DFT results

According to DFT-PBEsol, Bi at the Σ11 (332)[1-10] symmetric tilt grain boundary of fcc Cu (one solute atom per 1.20 nm²) (remark: only its sign in r2SCAN was checked against measurements) has a Rice-Wang embrittlement energy per solute atom, signed negative for embrittlers and positive for cohesion enhancers, solute at its lowest-energy site on either fracture surface of -1.88 eV.

At the DFT-r2SCAN level, bcc Mo Σ5 (001) twist grain boundary containing Y (one solute atom per 0.99 nm²) (remark: only its sign was checked against measurements) shows a Rice-Wang embrittlement energy per solute atom, signed negative for embrittlers and positive for cohesion enhancers, solute at its lowest-energy site on either fracture surface of -2.37 eV and a ΔW_sep (solute at its lowest-energy fracture-surface site) of -0.38 J/m².

At the RPBE level, interfacial F in the Ru(0001)/Ti(0001) coincidence cell (one solute atom per 1.01 nm², matched at 16:13 surface cells, rotated by 13.9°, Ti strained by 2.2% and 2.2%) (remark: the same calculation in r2SCAN missed its lab check; an idealized interface, with no sites tried inside the Ti; a lower structure may exist; a lower, rearranged form isn't counted; the conductor would break within itself first) shows a Rice-Wang change in work of separation per solute atom, solute on the Ti fracture surface (negative if embrittling) of -2.28 eV.

At the DFT-r2SCAN level, interfacial Pt in the Ru(0001)/Ti-TiN(111) coincidence interface (Ti-terminated TiN) (one solute atom per 1.01 nm², matched at 16:13 surface cells, rotated by 13.9°, TiN strained by 0.3% and 0.3%) (remark: this method missed its lab check; an idealized interface, with no sites tried inside the TiN; the conductor would break within itself first) shows a Rice-Wang change in work of separation per solute atom, solute on the Ru fracture surface (negative if embrittling) of 0.01 eV and an areal change in interface separation energy caused by the solute, solute left on the Ru surface of 0.00 J/m².

According to DFT-PBEsol, substitutional W at the Al site of the Σ5 (210)[001] symmetric tilt grain boundary in CsCl-type NiAl (one solute atom per 0.73 nm²) (remark: not checked against measurements) has an effect of solute on work of separation, per solute atom, Rice-Wang (positive = cohesion-enhancing, negative = embrittling), without solute rearrangement to other surface sites of 1.10 eV.

According to RPBE, Cu at the Σ5 (001) twist grain boundary in fcc Al (one solute atom per 0.80 nm²) (remark: only its sign in r2SCAN was checked against measurements) has an effect of solute on work of separation, per solute atom, Rice-Wang (positive = cohesion-enhancing, negative = embrittling), without solute rearrangement to other surface sites of 0.25 eV.

At the DFT-r2SCAN level, Ta substituting for Cu at the (112)[1-10] symmetric tilt grain boundary in θ-CuAl2 (one solute atom per 0.83 nm²) (remark: not checked against measurements; may depend strongly on the coverage; the fracture surfaces are metastable) shows a Rice-Wang embrittlement energy per solute atom, signed negative for embrittlers and positive for cohesion enhancers, solute at its lowest-energy site on either fracture surface of 0.14 eV, a ΔW_sep (solute at its lowest-energy fracture-surface site) of 0.03 J/m² and a ΔE_seg,surf vs substitutional site in bulk CuAl2, most stable site on either fracture surface, negative if bound of -1.44 eV.

At the DFT-r2SCAN level, Pt at the coincidence interface of Mo(110) with TiN(001) (one solute atom per 0.84 nm², matched at 12:10 surface cells, rotated by 26.2°, TiN strained by -1.9% and -4.1%) (remark: this method missed its lab check; an idealized interface, with no sites tried inside the TiN; the fracture surfaces are metastable) shows a Rice-Wang change in work of separation per solute atom, solute on the Mo fracture surface (negative if embrittling) of -0.74 eV and an areal change in interface separation energy caused by the solute, solute left on the Mo surface of -0.14 J/m².

At the RPBE level, W-site P at the commensurate tetragonal WSi2(110)/TiN(111) heterointerface, N-terminated on the TiN side (one solute atom per 0.71 nm², matched at 4:9 surface cells, rotated by 0.2°, TiN strained by 1.2% and 0.4%) (remark: the same calculation in r2SCAN missed its lab check; an idealized interface, with no sites tried inside the TiN; may depend strongly on the coverage; the fracture surfaces are metastable) shows a Rice-Wang ΔW_sep per solute, solute retained on the cleaved WSi2 surface (< 0 embrittling) of -3.29 eV.

At the DFT-r2SCAN level, Y at the coincidence interface of Cu(111) with Ta-terminated trigonal Ta2N(0001) (one solute atom per 0.72 nm², matched at 13:9 surface cells, rotated by 13.9°, Ta2N strained by -1.2% and -1.2%) (remark: this method missed its lab check; an idealized interface, with no sites tried inside the Ta2N; the conductor would break within itself first) shows a Rice-Wang ΔW_sep per solute, solute retained on the cleaved Ta2N surface (< 0 embrittling) of -1.40 eV and a shift in the work of separation per unit interface area due to segregation, for cleavage leaving the solute on Ta2N of -0.31 J/m².

According to DFT-r2SCAN, an Mo-site Cu substitution at the coincidence interface joining tetragonal MoSi2(110) to N-terminated wurtzite AlN(000-1) (one solute atom per 0.71 nm², matched at 4:9 surface cells, rotated by 0.1°, AlN strained by -2.8% and -3.1%) (remark: this method missed its lab check; an idealized interface, with no sites tried inside the AlN; may depend strongly on the coverage; the conductor would break within itself first; the fracture surfaces are metastable; includes a transfer of charge that parted faces wouldn't have) has a Rice-Wang ΔW_sep per solute, solute retained on the cleaved AlN surface (< 0 embrittling) of -1.69 eV and a shift in the work of separation per unit interface area due to segregation, for cleavage leaving the solute on AlN of -0.38 J/m².

At the DFT-r2SCAN level, phosphorus at the coincidence-lattice interface between the (001) faces of Cu and TiN (one solute atom per 0.83 nm², matched at 13:9 surface cells, rotated by 33.7°, TiN strained by 1.5% and 1.5%) (remark: this method missed its lab check; an idealized interface, with no sites tried inside the TiN) shows a Rice-Wang ΔW_sep per solute, solute retained on the cleaved TiN surface (< 0 embrittling) of 0.78 eV and a shift in the work of separation per unit interface area due to segregation, for cleavage leaving the solute on TiN of 0.15 J/m².

At the DFT-r2SCAN level, silver impurity at the CSL Σ3 (111)[1-10] symmetric tilt boundary in face-centred cubic rhodium (one solute atom per 0.75 nm²) (remark: only its sign was checked against measurements; the host has moments that may be an artifact) shows a Rice-Wang embrittlement energy per solute atom, signed negative for embrittlers and positive for cohesion enhancers, solute at its lowest-energy site on either fracture surface of -0.98 eV and a ΔW_sep (solute at its lowest-energy fracture-surface site) of -0.21 J/m².

At the RPBE level, interstitial H at the coincidence interface of C54 TiSi2(001) with Si-terminated 3C-SiC(111) (one solute atom per 0.59 nm², matched at 3:7 surface cells, rotated by 10.7°, SiC strained by 1.6% and 1%, with a the shortest axis and c the longest) (remark: the same calculation in r2SCAN missed its lab check; an idealized interface, with no sites tried inside the SiC) shows a Rice-Wang ΔW_sep per solute, solute retained on the cleaved TiSi2 surface (< 0 embrittling) of -0.60 eV.

According to DFT-r2SCAN, magnesium at the coincidence-lattice interface between Mo(110) and bcc Ta(110) (one solute atom per 0.63 nm², matched at 9:8 surface cells, rotated by 19.5°, Ta strained by 1.1% and 1.1%) (remark: this method missed its lab check; an idealized interface, with no sites tried inside the Ta; an atom of the conductor has entered the other material) has a Rice-Wang change in work of separation per solute atom, solute on the Mo fracture surface (negative if embrittling) of -2.41 eV and an areal change in interface separation energy caused by the solute, solute left on the Mo surface of -0.61 J/m².

According to DFT-r2SCAN, interstitial N at the metastable form of the coincidence interface of RuAl(110) with O-terminated α-quartz SiO2(0001) (one solute atom per 1.26 nm², matched at 10:6 surface cells, rotated by 0°, SiO2 strained by 1.1% and -1%) (remark: this method missed its lab check; an idealized interface, with no sites tried inside the SiO2; the partner has distorted; the clean interface may be only metastable; may not be fully relaxed; the host has moments that may be an artifact; the interface was relaxed in a higher electronic state; the conductor would break within itself first; the fracture surfaces are metastable; the bare oxygen-rich face may have a lower form) has a Rice-Wang ΔW_sep per solute, solute retained on the cleaved RuAl surface (< 0 embrittling) of 0.07 eV and a shift in the work of separation per unit interface area due to segregation, for cleavage leaving the solute on RuAl of 0.01 J/m².

According to DFT-r2SCAN, Co substituting for Al at the Σ5 (210)[001] symmetric tilt grain boundary in CsCl-type RuAl (one solute atom per 1.19 nm²) (remark: not checked against measurements; the host has moments that may be an artifact) has a Rice-Wang embrittlement energy per solute atom, signed negative for embrittlers and positive for cohesion enhancers, solute at its lowest-energy site on either fracture surface of -0.04 eV, a ΔW_sep (solute at its lowest-energy fracture-surface site) of -0.01 J/m² and a ΔE_seg,surf vs substitutional site in bulk RuAl, most stable site on either fracture surface, negative if bound of -0.12 eV.

At the DFT-PBEsol level, Mn substituting for Al at the coincidence interface of Al-terminated θ-CuAl2(001) with Ti(0001) (one solute atom per 1.08 nm², matched at 3:15 surface cells, rotated by 15°, Ti strained by 0.1% and -3.6%) (remark: the same calculation in r2SCAN missed its lab check; an idealized interface, with no sites tried inside the Ti; the partner has distorted; the interface was relaxed in a higher electronic state; the conductor would break within itself first; the fracture surfaces are metastable) shows a Rice-Wang ΔW_sep per solute, solute retained on the cleaved CuAl2 surface (< 0 embrittling) of 0.04 eV.

At the RPBE level, grain-boundary Ru in bcc W, S3 (112)[1-10] symmetric tilt boundary (one solute atom per 0.74 nm²) (remark: only its sign in r2SCAN was checked against measurements) shows a Rice-Wang embrittlement energy per solute atom, signed negative for embrittlers and positive for cohesion enhancers, solute at its lowest-energy site on either fracture surface of -0.72 eV.

At the DFT-r2SCAN level, interfacial Sc in the Cu(111)/Al2O3(0001) coincidence interface (alpha polymorph of Al2O3, Al-terminated) (one solute atom per 0.72 nm², matched at 13:4 surface cells, rotated by 13.9°, Al2O3 strained by -4.2% and -4.2%) (remark: this method missed its lab check; an idealized interface, with no sites tried inside the Al2O3; the cell's two interfaces act on each other across the thin layer; the fracture surfaces are metastable) shows a Rice-Wang change in work of separation per solute atom, solute on the Cu fracture surface (negative if embrittling) of 1.88 eV and an areal change in interface separation energy caused by the solute, solute left on the Cu surface of 0.42 J/m².

At the DFT-PBEsol level, Ag→Rh substitution (Ag in place of Rh) at the Σ3 (112)[1-10] symmetric tilt GB in CsCl-structure RhAl (one solute atom per 0.87 nm²) (remark: not checked against measurements) shows a Rice-Wang embrittlement energy per solute atom, signed negative for embrittlers and positive for cohesion enhancers, solute at its lowest-energy site on either fracture surface of -1.11 eV.

According to DFT-r2SCAN, Mn at the Ir(111)/bcc Ta(110) coincidence interface (one solute atom per 0.77 nm², matched at 6:5 surface cells, rotated by 19.5°, Ta strained by 0.8% and -1.3%) (remark: this method missed its lab check; an idealized interface, with no sites tried inside the Ta; the conductor would break within itself first) has a Rice-Wang change in work of separation per solute atom, solute on the Ta fracture surface (negative if embrittling) of 1.05 eV and an areal change in interface separation energy caused by the solute, solute left on the Ta surface of 0.22 J/m².

At the DFT-r2SCAN level, Ni-site W at the (011) twin boundary in NiSi (MnP structure type) (one solute atom per 0.66 nm²) (remark: not checked against measurements) shows a Rice-Wang embrittlement energy per solute atom, signed negative for embrittlers and positive for cohesion enhancers, solute at its lowest-energy site on either fracture surface of -0.09 eV, a ΔW_sep (solute at its lowest-energy fracture-surface site) of -0.02 J/m² and a ΔE_seg,surf vs substitutional site in bulk NiSi, most stable site on either fracture surface, negative if bound of -0.25 eV.

According to DFT-r2SCAN, Re at the coincidence interface of Cu(111) with Ta-terminated WC-type TaN(0001) (one solute atom per 0.66 nm², matched at 4:3 surface cells, rotated by 30°, TaN strained by -0.6% and -0.6%) (remark: this method missed its lab check; an idealized interface, with no sites tried inside the TaN; the host has moments that may be an artifact; the conductor would break within itself first) has a Rice-Wang ΔW_sep per solute, solute retained on the cleaved TaN surface (< 0 embrittling) of 0.32 eV and a shift in the work of separation per unit interface area due to segregation, for cleavage leaving the solute on TaN of 0.08 J/m².

According to rev-vdW-DF2, P at the coincidence interface of Rh(111) with two sheets of graphene (one solute atom per 0.81 nm², matched at 13:16 surface cells, rotated by 13.9°, graphene strained by -1.6% and -1.6%) (remark: the same calculation in r2SCAN missed its lab check; an idealized interface, with no sites tried inside the graphene) has a Rice-Wang strengthening energy per solute atom (negative if embrittling) with the solute on the graphene fracture surface of 4.96 eV.

At the RPBE level, Ta substituting for Si at the coincidence interface of Si-terminated CoSi2(111) with Ta-terminated WC-type TaN(0001) (one solute atom per 0.86 nm², matched at 7:12 surface cells, rotated by 10.9°, TaN strained by -2.2% and -2.2%) (remark: the same calculation in r2SCAN missed its lab check; an idealized interface, with no sites tried inside the TaN; the conductor would break within itself first) shows a Rice-Wang ΔW_sep per solute, solute retained on the cleaved TaN surface (< 0 embrittling) of 3.33 eV.

At the DFT-PBEsol level, interstitial B at the coincidence interface of C54 TiSi2(001) with N-terminated TiN(111) (one solute atom per 1.38 nm², matched at 7:19 surface cells, rotated by 4.2°, TiN strained by -3.1% and -3.6%, with a the shortest axis and c the longest) (remark: the same calculation in r2SCAN missed its lab check; an idealized interface, with no sites tried inside the TiN; may depend strongly on the coverage; the conductor would break within itself first; the fracture surfaces are metastable) shows a Rice-Wang ΔW_sep per solute, solute retained on the cleaved TiSi2 surface (< 0 embrittling) of -0.08 eV.

According to RPBE, W substituting for Al at the RuAl(110)/N-terminated TiN(111) coincidence interface (one solute atom per 1.64 nm², matched at 13:21 surface cells, rotated by 11.3°, TiN strained by 1.7% and -1.2%) (remark: the same calculation in r2SCAN missed its lab check; an idealized interface, with no sites tried inside the TiN) has a Rice-Wang ΔW_sep per solute, solute retained on the cleaved RuAl surface (< 0 embrittling) of -0.08 eV.

According to DFT-PBEsol, Ti→Ir substitution (Ti in place of Ir) at the Σ3 (112)[1-10] symmetric tilt GB in CsCl-structure IrAl (one solute atom per 0.88 nm²) (remark: not checked against measurements) has a Rice-Wang embrittlement energy per solute atom, signed negative for embrittlers and positive for cohesion enhancers, solute at its lowest-energy site on either fracture surface of -1.80 eV.

According to DFT-r2SCAN, Ga at the Cu(111)/bcc Ta(110) coincidence interface (one solute atom per 0.78 nm², matched at 14:10 surface cells, rotated by 10.2°, Ta strained by 3.1% and -2.7%) (remark: this method missed its lab check; an idealized interface, with no sites tried inside the Ta; the conductor would break within itself first) has a Rice-Wang change in work of separation per solute atom, solute on the Cu fracture surface (negative if embrittling) of -0.28 eV and an areal change in interface separation energy caused by the solute, solute left on the Cu surface of -0.06 J/m².

According to DFT-r2SCAN, Mg at the coincidence interface of Ru(0001) with Ta-terminated WC-type TaN(0001) (one solute atom per 1.01 nm², matched at 16:13 surface cells, rotated by 13.9°, TaN strained by 2.2% and 2.2%) (remark: this method missed its lab check; an idealized interface, with no sites tried inside the TaN; the host has moments that may be an artifact; the conductor would break within itself first) has a Rice-Wang change in work of separation per solute atom, solute on the Ru fracture surface (negative if embrittling) of -1.38 eV and an areal change in interface separation energy caused by the solute, solute left on the Ru surface of -0.22 J/m².

At the RPBE level, Zr at the coincidence interface of Rh(111) with Ta-terminated WC-type TaN(0001) (one solute atom per 1.00 nm², matched at 16:13 surface cells, rotated by 13.9°, TaN strained by 1.5% and 1.5%) (remark: the same calculation in r2SCAN missed its lab check; an idealized interface, with no sites tried inside the TaN; the conductor would break within itself first) shows a Rice-Wang change in work of separation per solute atom, solute on the Rh fracture surface (negative if embrittling) of -0.21 eV.